## Te2SeO7 (Pmn21), sheet, 2 layers
HSE06+D3(BJ) results
electron effective mass m*: 1.20 m0

## cubic CoHfInIr (F-43m)
DFT (LDA) results
magnetic moment per atom: 0.22 Bohr magnetons per atom

## tetragonal Ba3CaMg2 (P4/mmm)
hybrid DFT (HSE06) results
average DOS within approximately ±0.4 eV of the Fermi level: 0.939 states/eV per atom

## tetragonal CuTiZr (P4/nmm)
DFT (r2SCAN) results
formation energy per atom: -0.12 eV per atom

## (110) monoclinic Cr2FeSe4 surface (C2/m), 17.0 Å film
DFT (PBEsol) results
magnetic moment per atom: 0.97 Bohr magnetons per atom

## triclinic Au4CuInSn6 (P1), neutral vacant Sn site (next to 4 Au and 2 Cu), 24-atom cell, from the pure elements
hybrid DFT (HSE06) results
remark: doubtful: it includes the strain energy of another functional's geometry
ΔEf: 1.25 eV

## tetragonal Ni5PdPt4 (P4/mmm)
DFT (r2SCAN) results
a: 2.710 Å
unit-cell edge length c: 17.80 Å
calculated density: 14.99 g/cm3
average nearest-neighbor distance: 2.612 Å
minimum distance between any two atoms: 2.604 Å

## Ag3CdBi8S15 (P1), middle pair
hybrid DFT (HSE06) results
remark: doubtful: it includes the strain energy of another functional's geometry
E_int of the pair (< 0 for attraction): 0.675 eV

## rhombohedral CuF6Rh (R-3)
TASK results
maximum site-projected spin moment: 0.909 μB

## Sn2Ge3 (Cm)
DFT (PBEsol) results
average DOS within approximately ±0.4 eV of the Fermi level: 0.106 states/eV per atom

## orthorhombic N4Ta2TiZr (Pmm2), Pb replacing Ti, 1 in 4
hybrid DFT (HSE06) results
substitution energy E_sub: 7.64 eV

## rhombohedral NaO6Pb2Sc (R3), In replacing Pb (site 1 of 2), 1 in 6
DFT (PBEsol) results
substitution energy E_sub: -0.04 eV

## hexagonal C2GaInV4 (P-6m2)
DFT (PBEsol) results
incompressibility: 180 GPa

## triclinic Lu4O12Zr3 (P1), Sc replacing Lu (site 4 of 4), 12.5% Sc
hybrid DFT (HSE06) results
a: 6.302 Å
b-axis length: 6.269 Å
unit-cell edge length c: 6.309 Å
mean distance between the dopant and its 7 nearest neighbours: 2.246 Å
lattice volume change on a per-atom basis: -0.956 %

## Ag8Ga (I4/mmm)
SevenNet-l3i5 (machine-learned potential) results
incompressibility: 86 GPa

## monoclinic In7P6Sb (Cm), Cd replacing In (site 5 of 7), 1 in 21
SevenNet-0 (machine-learned potential) results
substitution energy E_sub: 0.01 eV